Calculated properties

Ag2 Be1 S4 Sn1 (space group No. 121) by r²SCAN+rVV10 → total magnetic moment per atom 0.00 μB/atom
K2 Te2 Zn1 (space group No. 72) by HSE06 hybrid DFT → total magnetic moment per atom 0.00 μB/atom
Ca1 La1 Mg1 O6 Sb1 (space group No. 7) by r2SCAN meta-GGA → total magnetic moment per atom 0.00 μB/atom
In1 O6 Y3 (space group No. 206) by HSEsol → total magnetic moment per atom 0.00 μB/atom
Fe3Ni4H (space group I4mm) by r2SCAN meta-GGA → total magnetic moment per atom 1.37 μB/atom
Mg1 O8 Se3 (space group No. 15) by HSE06 hybrid DFT → total magnetic moment per atom 0.00 μB/atom
N4 Sm1 Th3 (space group No. 221) by r2SCAN meta-GGA (remark: 4f moments left out) → total magnetic moment per atom 0.00 μB/atom
Ga1 Sb3 Te6 (space group No. 160) by HSE06+D3 → total magnetic moment per atom 0.00 μB/atom
Cu1 O6 Te1 Zn2 (space group No. 73) by r²SCAN+U → total magnetic moment per atom 0.00 μB/atom
La2 Ni1 O6 Ti1 (space group No. 11) by r²SCAN+U → total magnetic moment per atom 0.00 μB/atom
As5 O14 Sc1 (space group No. 62) by r2SCAN meta-GGA → total magnetic moment per atom 0.00 μB/atom
Hf1 Te2 Tl1 (space group No. 166) by r2SCAN meta-GGA → total magnetic moment per atom 0.00 μB/atom
N1 Ni2 Pr6 (space group No. 12) by r2SCAN meta-GGA (remark: 4f moments left out; the magnetic order is undecided) → total magnetic moment per atom 0.07 μB/atom
Al2 Ba3 P4 (space group No. 15) by r2SCAN meta-GGA → total magnetic moment per atom 0.00 μB/atom
Rb3InBi2 (space group Ibam) by r2SCAN meta-GGA → total magnetic moment per atom 0.00 μB/atom
chalcopyrite CuAlS2 by DFT-LDA → total magnetic moment per atom 0.00 μB/atom